r2SCAN run on hafnium niobium titanium carbide (HfNbTi2C4) [Cm], (010) surface plane, 4.7 Å film finished: work function = 3.87 eV
HSE06 run on zirconium nickel boride (ZrNi5B2) [Immm], (100) surface plane, 6.7 Å film finished: work function = 4.34 eV
LDA run on Mg-Zr-Zn compound MgZrZn2 [P4/mmm], (110) surface plane, 4.4 Å film finished: work function = 3.11 eV
PBEsol run on Ta-Ni-Cu compound TaNiCu [P-6m2], (11-20) surface plane, 8.3 Å film finished: work function = 4.85 eV
PBEsol run on MoCoSi [F-43m], (110) surface, 3.9 Å film finished: work function = 4.70 eV
MS-B86bl run on CaMg2Cu4, (100) film, about 13 Å thick (on the ordered crystal's own axes) finished: work function = 3.85 eV
optB88-vdW run on Sr-Zn-In compound Sr4ZnIn, (110) film, about 8 Å thick, with Al for the outermost In finished: work function = 2.92 eV
r2SCAN run on Mg5Rh6Sn [Cmmm], (010) surface, 13.1 Å film finished: work function = 4.29 eV
r2SCAN run on Au-Cu compound AuCu5 [P-62m], (10-10) surface plane, 11.7 Å film finished: work function = 4.38 eV
BEEF-vdW run on Zr-Pd-Zn compound ZrPd4Zn5 [P4/mmm], (110) surface plane, 6.5 Å film finished: work function = 4.61 eV
HSE06 run on Pd8As2P [C2/m], (100) surface plane, 20.2 Å film finished: work function = 4.83 eV
r2SCAN run on Ca-Mg compound Ca4Mg [I4/m], (001) surface plane, 10.0 Å film finished: work function = 2.79 eV